crystal; symmetry; system; method; surface energy [J/m²]
Sc2In2S (scandium indium sulfide); R-3m, No. 166; (11-20)-oriented surface, 8.7 Å film; r2SCAN+SOC; 0.91